DFT results

Task: estimate the DFT-PBEsol result for TiNbAl4 (space group Pm) (remark: doubtful).
Answer: mixing enthalpy with respect to Cmmm TiAl$_2$ and Cmmm NbAl$_2$ -8.916 meV per atom